DFT results

Within r2SCAN+rVV10, a single zinc atom on the (111) face of iridium is found to have a shortest distance to an Ir atom at the most stable adsorption site of 2.52 Å, a Δz from the clean surface's topmost atom, at the most stable binding site of 1.94 Å, a q_Bader at the most stable adsorption site of 0.46 e, an adatom local spin magnetic moment, magnitude, by Hirshfeld analysis at the energetically most favourable site of 0.00 μB and a hcp versus fcc hollow energy difference, hcp minus fcc of -0.033 eV.